{"formula": "intermetallic ScNi₂Ag", "sg": "P4/mmm, No. 123", "xc": "DFT (r2SCAN)", "distance between the nearest nickel and silver atoms [Å]": 2.67, "distance between the nearest scandium and nickel atoms [Å]": 2.67}
{"formula": "C₈H₁₂Cl₄N₄S₂Zn", "sg": "P1̄, No. 2", "xc": "r²SCAN+rVV10", "mean Bader atomic volume of zinc [Å3]": 12.5, "mean Bader atomic volume of carbon [Å3]": 8.8, "mean Bader atomic volume of nitrogen [Å3]": 15.4, "mean Bader atomic volume of hydrogen [Å3]": 4.8, "mean Bader atomic volume of sulfur [Å3]": 23.2, "mean Bader atomic volume of chlorine [Å3]": 33.5}
{"formula": "TaW3B4", "sg": "Pmm2", "xc": "DFT (r2SCAN)", "ρλ figure of merit along the worst transport axis [×10⁻¹⁶ Ω m²]": 11.2}
{"formula": "RbCo2PdBr8", "sg": "P-1", "xc": "r²SCAN+U+rVV10", "calculated electronic band gap [eV]": 0.3}
{"formula": "intermetallic Mg₃Hf₅", "sg": "Pmm2, No. 25", "xc": "DFT (r2SCAN)", "L* (CIELAB colour)": 82, "a* value": 1, "color parameter b*": 3, "metric chroma C*ab": 3}
{"formula": "magnesium chromium oxide (Mg₃Cr₂O₈)", "sg": "C222₁, No. 20", "xc": "r²SCAN+U", "incompressibility [GPa]": 120}
{"formula": "vanadinite (Pb₅V₃O₁₂Cl)", "xc": "DFT (r2SCAN)", "incompressibility [GPa]": 49}
{"formula": "Tl2Hf(BO3)2", "sg": "R-3m", "xc": "r²SCAN+rVV10 shifted to the HSE06 gap", "photon energy at which the direct absorption coefficient reaches 1 μm⁻¹ [eV]": 4.82, "calculated onset energy in excess of the band gap Eg [eV]": 0.03, "photon energy at which the direct absorption coefficient reaches 10 μm⁻¹ [eV]": 4.85, "α_dir(589 nm) [per μm]": 0.00, "ideal PCE at 0.5 μm absorber thickness (direct transitions only) [%]": 0.0}
{"formula": "CuUCl6", "sg": "C2/m", "xc": "r²SCAN+rVV10", "conduction-band effective mass [m_e]": 1.70}
{"formula": "Sr₄CaYCu₄Co₂O₁₄", "sg": "C2/m, No. 12", "xc": "r²SCAN+U", "PDOS(EF) of strontium 4d orbitals per eV per atom of Sr": 0.017, "PDOS(EF) of calcium 3d orbitals per eV per atom of Ca": 0.007, "PDOS(EF) of yttrium 4d orbitals per eV per atom of Y": 0.011, "PDOS(EF) of copper 3d orbitals per eV per atom of Cu": 0.17, "PDOS(EF) of cobalt 3d orbitals per eV per atom of Co": 0.42, "PDOS(EF) of oxygen 2p orbitals per eV per atom of O": 0.30}
{"formula": "Ca3Pd9B2As", "sg": "P-3m1", "xc": "DFT (r2SCAN)", "PDOS(EF) of calcium 3d orbitals per eV per atom of Ca": 0.099, "PDOS(EF) of palladium 4d orbitals per eV per atom of Pd": 0.095, "PDOS(EF) of boron 2p orbitals per eV per atom of B": 0.23, "PDOS(EF) of arsenic 4s orbitals per eV per atom of As": 0.011, "PDOS(EF) of arsenic 4p orbitals per eV per atom of As": 0.17}
{"formula": "CsYP₂Se₇", "sg": "C2, No. 5", "xc": "r²SCAN+rVV10", "EFG tensor eigenvalue Vzz for P [×10²¹ V/m²]": 2.63, "electric field gradient asymmetry η at the phosphorus nucleus": 0.10}
{"formula": "intermetallic Ba₆RhPdAu₂", "sg": "R3, No. 146", "xc": "DFT (r2SCAN)", "calculated fundamental gap including spin–orbit effects [eV]": 0.00}
{"formula": "VMoNi4", "sg": "C2/m", "xc": "DFT (r2SCAN)", "400–700 nm absorption cross section per volume of a sphere in water in the small-particle limit [μm²/μm³]": 8.0, "700–1350 nm absorption cross section per volume of a sphere in water in the small-particle limit [μm²/μm³]": 3.4}
{"formula": "La4Co3Ge8", "sg": "Pmm2", "xc": "DFT (r2SCAN)", "PDOS(EF) of lanthanum 5d orbitals per eV per atom of La": 0.46, "PDOS(EF) of lanthanum 4f orbitals per eV per atom of La": 0.073, "PDOS(EF) of cobalt 3d orbitals per eV per atom of Co": 0.95, "PDOS(EF) of germanium 4s orbitals per eV per atom of Ge": 0.026, "PDOS(EF) of germanium 4p orbitals per eV per atom of Ge": 0.24}
{"formula": "barium platinum antimonide (Ba₆PtSb₂)", "sg": "P6̄2m, No. 189", "xc": "r²SCAN+rVV10", "mass per unit volume [g/cc]": 5.98}